- Ge3Mo5 [#140], -2.25% uniaxial strain along [110]: GGA-PBEsol density of states within about 0.4 eV of the Fermi energy 0.683 states/eV per atom, E(ε) − E(0) 7.901 meV atom⁻¹, tension-positive uniaxial stress -7.620 GPa
- Au3CuIr4Ni2Pt6 [#1], at 6 GPa: HSE density of states within about 0.4 eV of the Fermi energy 0.646 states/eV per atom
- Al4Zr2C5 [R-3m], +0.75% biaxial strain in the (10-10) plane: GGA-PBEsol density of states within about 0.4 eV of the Fermi energy 0.174 states/eV per atom, E(ε) − E(0) 1.615 meV atom⁻¹, average in-plane stress (tensile positive) 2.961 GPa
- Hf3TiC2S2 [P-3m1], P-3m1 order with 20% unlike pairs: GGA-PBEsol density of states within about 0.4 eV of the Fermi energy 0.228 states/eV per atom, energy relative to the ordered P3m1 structure -0.039 meV atom⁻¹
- GaO4Ru [#14]: GGA-PBEsol density of states within about 0.4 eV of the Fermi energy 0.572 states/eV per atom, spin polarization near EF -8.69 %, maximum local spin moment 0.427 μB
- Cu2La2O5 [#55], +2.4% biaxial strain in the (001) plane, other dimensions held: r²SCAN density of states within about 0.4 eV of the Fermi energy 0.242 states/eV per atom, E(ε) − E(0) 12.51 meV atom⁻¹, average in-plane stress (tensile positive) 6.304 GPa
- Ge5In2Sn3Sr4Zn6 [#42]: r2SCAN+rVV10 (remark: doubtful) density of states within about 0.4 eV of the Fermi energy 0.171 states/eV per atom
- WMo2O8 [P-3m1], +1% biaxial strain in the (001) plane: DFT-LDA density of states within about 0.4 eV of the Fermi energy 0.290 states/eV per atom